| Formula | Case | Functional | Remark | Result |
|---|---|---|---|---|
| bare Co(0001) surface | Cl atom (in Cl4Mo; bonded to Mo, and to 2 Co of the surface) of reacted MoCl5 (split into Cl4Mo (on Co) and Cl (on Co)), coverage 1.19 per nm² | PBEsol ΔSCF on r2SCAN+rVV10 geometries | its lab check passed, but had no case like this; other products may be lower | core-level Cl 2p3/2 binding energy (from the Fermi level, calibrated to one measured line) 198.79 eV |
| α-cristobalite SiO2(101) with 4.9 NH2 per nm² | Cl atom (in Cl3Hf; bonded to Hf; one of 3 alike) of the adsorbed product of the step N-H* + HfCl4 → N-HfCl3* + HCl, coverage 0.61 per nm² | PBEsol ΔSCF on r2SCAN+rVV10 geometries | its lab check passed, but had no case like this; one of several forms of this termination; the surface is metastable, as it has a lower form; the product may have lower forms | core-level Cl 2p3/2 binding energy (from the vacuum level of the adsorbate-free surface, calibrated to one measured line) 202.50 eV |
| amorphous InGaZnO4 with 6.9 OH per nm² | Cl atom (in AlClHO; bonded to Al) of the adsorbed product of the step O-AlMeCl* + H2O → O-AlCl(OH)* + CH4 (earlier: AlMe2Cl monomer binds at O-H and loses Me as CH4), coverage 0.86 per nm² | PBEsol ΔSCF on r2SCAN+rVV10 geometries | its lab check passed, but had no case like this; one small patch, and a learned potential made the glass; the surface is metastable, as it has a lower form; the product may have lower forms | core-level Cl 2p3/2 binding energy (from the vacuum level of the adsorbate-free surface, calibrated to one measured line) 204.14 eV |
| bare a-Al2O3 surface | Cl atom (in Cl3Hf; bonded to Hf; Cl-Hf 2.35 Å) of reacted HfCl4 (split into Cl3Hf (on Al and O) and Cl (on Al)), coverage 0.90 per nm² | r2SCAN ΔSCF on r2SCAN+rVV10 geometries | its lab check passed, but had no case like this; one small patch, and a learned potential made the glass; other products may be lower | core-level Cl 2p3/2 binding energy (from the vacuum level of the adsorbate-free surface, calibrated to one measured line) 204.99 eV |
| bare Ru(0001) surface | Cl atom (bonded to W) of intact adsorbed WCl5, coverage 0.99 per nm² | PBEsol ΔSCF on r2SCAN+rVV10 geometries | its lab check passed, but had no case like this; at best metastable, as a reacted form is lower; a charge-transfer final state, so the main line may lie higher | core-level Cl 2p3/2 binding energy (from the Fermi level, calibrated to one measured line) 197.72 eV |
| bare Mo(110) surface | Cl atom (in Cl4W; bonded to W, and to Mo of the surface; one of 2 alike) of the adsorbed product of the step WCl5 → WCl4* + Cl*, coverage 0.89 per nm² | RPBE ΔSCF on r2SCAN+rVV10 geometries | its lab check passed, but had no case like this; the product may have lower forms | core-level Cl 2p3/2 binding energy (from the Fermi level, calibrated to one measured line) 199.08 eV |
| NH2/H-terminated Si(100)-(2×1) (one of each per dimer, all NH2 on the same side of the dimer row) | Cl atom (bonded to Al; accepting an H bond from N) of intact adsorbed AlMe2Cl, coverage 0.85 per nm² | PBEsol ΔSCF on r2SCAN+rVV10 geometries | its lab check passed, but had no case like this | core-level Cl 2p3/2 binding energy (from the vacuum level of the adsorbate-free surface, calibrated to one measured line) 202.76 eV |
| clean anatase TiO2(101) surface | Cl atom (in Cl2Hf; bonded to Hf, and to Ti of the surface) of the adsorbed product of the step HfCl3* → HfCl2* + Cl* (earlier: HfCl4 dissociates at its bond to Cl), coverage 0.86 per nm² | HSE06 ΔSCF on r2SCAN+rVV10 geometries | its lab check passed, but had no case like this; the product may have lower forms | core-level Cl 2p3/2 binding energy (from the vacuum level of the adsorbate-free surface, calibrated to one measured line) 204.31 eV |
| Ir(111) with one fcc-bound O atom per four top-layer Ir atoms (2×2 periodicity) | Cl atom (in Cl3Si; bonded to Si; one of 2 alike) of reacted SiCl4 (split into Cl3Si (on Ir and O) and Cl (on Ir)), coverage 0.98 per nm² | r2SCAN ΔSCF on r2SCAN+rVV10 geometries | its lab check passed, but had no case like this; other products may be lower | core-level Cl 2p3/2 binding energy (from the Fermi level, calibrated to one measured line) 199.35 eV |
| fluorinated monoclinic HfO2(-111), with 18.3 F per nm² | Cl atom (bonded to Hf, and to Hf of the surface) of intact adsorbed HfCl4, coverage 0.76 per nm² | HSE06 ΔSCF on r2SCAN+rVV10 geometries | its lab check passed, but had no case like this; the surface is metastable, as it has a lower form; partly dissociated, with a bond stretched by over 18%; a bond of the surface opens | core-level Cl 2p3/2 binding energy (from the vacuum level of the adsorbate-free surface, calibrated to one measured line) 205.52 eV |
| bare Cu(111) | Cl atom (bonded to 3 Cu of the surface; one of 2 alike) of the adsorbed product of the step MoO2Cl* → MoO2* + Cl* (earlier: MoO2Cl2 dissociates at its bond to Cl), coverage 1.14 per nm² | r2SCAN ΔSCF on r2SCAN+rVV10 geometries | its lab check passed, but had no case like this; the product may have lower forms | core-level Cl 2p3/2 binding energy (from the Fermi level, calibrated to one measured line) 198.28 eV |
| bare NiSi (010) substrate (Pnma axes, b < a, c) | Cl atom (bonded to Si of the surface) of reacted SiH2Cl2 (split into ClH2Si (on Ni and Si) and Cl (on Si)), coverage 0.89 per nm² | r2SCAN ΔSCF on r2SCAN+rVV10 geometries | its lab check passed, but had no case like this; the thin slab distorts; the surface is metastable, as it has a lower form; other products may be lower | core-level Cl 2p3/2 binding energy (from the Fermi level, calibrated to one measured line) 198.77 eV |
| amorphous HfO2 sandwiched between TiN(001) electrodes with 5.2 additional O atoms/nm² | added Cl atom (bonded to 4 Ti at 2.40 to 2.55 Å and 1 Hf at 2.90 Å; in the electrode's outer plane) at Cl on N's site (in the electrode's outer plane) in a stack | r2SCAN ΔSCF | atoms' shifts narrowly missed their lab check; one small model of the interface; the stack has a lower, rebuilt form; includes a wider rearrangement of the stack; atoms move off their sites; the oxide's binding energies are probably too high | core-level Cl 2p3/2 binding energy (from the Fermi level, calibrated to one measured line) 200.12 eV |
| bare W(110) surface | Cl atom (in Cl3Hf; bonded to Hf, and to W of the surface; one of 2 alike) of the adsorbed product of the step HfCl4 → HfCl3* + Cl*, coverage 0.88 per nm² | r2SCAN ΔSCF on r2SCAN+rVV10 geometries | its lab check passed, but had no case like this; the product may have lower forms | core-level Cl 2p3/2 binding energy (from the Fermi level, calibrated to one measured line) 199.14 eV |
| amorphous Si3N4 with 4.3 NH2 and 4.3 NH per nm² | Cl atom (bonded to Si; accepting 2 H bonds from N; one of 2 alike) of intact adsorbed SiCl4, coverage 0.86 per nm² | HSE06 ΔSCF on r2SCAN+rVV10 geometries | its lab check passed, but had no case like this; one small patch, and a learned potential made the glass; the surface is metastable, as it has a lower form; a bond of the surface opens | core-level Cl 2p3/2 binding energy (from the vacuum level of the adsorbate-free surface, calibrated to one measured line) 201.93 eV |
| amorphous SiO2 between Mo(110) electrodes with 1.8 more O per nm² | added Cl atom (bonded to 3 Mo at 2.44 to 2.62 Å; 2.0 Å into the amorphous SiO2 from the electrode's outer plane) at Cl on O's site (2.0 Å into the amorphous SiO2 from the electrode's outer plane) in a stack | r2SCAN ΔSCF | atoms' shifts narrowly missed their lab check; one small model of the interface; the stack has a lower, rebuilt form; includes a wider rearrangement of the stack; atoms move off their sites; the oxide's binding energies are probably too high | core-level Cl 2p3/2 binding energy (from the Fermi level, calibrated to one measured line) 198.92 eV |
| bare, unpassivated (110) RuAl | Cl atom (in Cl3Nb; bonded to Nb; Cl-Nb 2.31 Å) of reacted NbCl5 (split into Cl3Nb (on Al and Ru) and 2 × Cl (on Al and Ru)), coverage 1.00 per nm² | PBEsol ΔSCF on r2SCAN+rVV10 geometries | its lab check passed, but had no case like this; other products may be lower | core-level Cl 2p3/2 binding energy (from the Fermi level, calibrated to one measured line) 198.37 eV |